First-principles data

When Pb₂ScSbO₆ in #123 (biaxially strained by +2.4% in the (100) plane) is calculated with r²SCAN, the conduction-band effective mass is 0.31 mₑ.

When ordered InGa₀.₅Al₀.₅Se₃ in #8 is calculated with PBE, the hole effective mass (harmonic mean over directions) is 0.776 mₑ.

We ran LDA on In₄BP₄As in #44 and found that its average volume per atom is 22.3 A^3/atom.

We ran PBE on NaLiFe2As2 in P4mm (remark: doubtful: it includes the strain energy of another functional's geometry) and found that its ΔHf is -0.25 eV/atom.

When NbTaC in #156 is calculated with PBEsol, the average DOS within approximately ±0.2 eV of the Fermi level is 0.305 states/eV per atom.

When AgKH₂O₂ in #6 is calculated with PBEsol, the average volume per atom is 13.0 A^3/atom.

In experiments on MgO (Fm-3m) at ambient pressure, the density is 3.58 g/cm³ (Irtran 5). When h-BN-type magnesium oxide (pressure: 4 GPa) is calculated with PBEsol, the unit-cell parameter a is 3.459 Å, the unit cell dimension c is 4.158 Å, the mass density is 3.107 g cm⁻³, the avg. NN distance rNN is 1.997 Å, the shortest O–X distance (X in the first shell) is 1.997 Å and the maximum distance from O to its first-shell neighbors is 2.079 Å.

We ran vdW-DF-cx on Al₂YLaO₆ in #155 and found that its conduction-band effective mass is 1.21 mₑ.

We ran PBE on GaIn₂ScO₆ in #146 and found that its ΔHf is -2.06 eV/atom.

We ran MACE-MPA-0 (machine-learned potential) on AlGaSbAs in Pmm2 and found that its lowest optical-branch frequency at the BZ center (negative for an imaginary mode) is 70.14 cm-1.

When ordered Ga₀.₇₅Al₀.₂₅P₀.₇₅Sb₀.₂₅ in #38 is calculated with PET-MAD-S 1.6 (machine-learned potential), the B0 is 69 GPa.

When Pb₂Mg₂Ba in #129 (+1.5% (001) biaxial strain, out-of-plane dimension fixed) is calculated with PBEsol, the avg. NN distance rNN is 3.095 Å, the shortest Ba–X distance (X in the first shell) is 3.809 Å and the maximum distance from Ba to its first-shell neighbors is 3.967 Å.

We ran PBE on YGdO₃ in #156 (at the lattice parameters of LaYO₃) and found that its avg. NN distance rNN is 2.361 Å and its average of the 7 shortest interatomic distances from the Gd site is 2.474 Å.

We ran EAM (force field) on CuNiMo in #156 and found that its average volume per atom is 13.7 A^3/atom.

When InCuGa₂ in #123 is calculated with PBEsol, the average volume per atom is 17.4 A^3/atom.

We ran PBE on Ga2AlN2As in P3m1 (+3.6% uniaxial strain along [11-20]) and found that its computed E_gap is 0.00 eV.